crystal  space group  case  method  magnetization M [μB/atom]
rhombohedral yttrium orthochromite (YCrO3)  R-3c  -1% biaxial strain in the (0001) plane  r²SCAN  0.0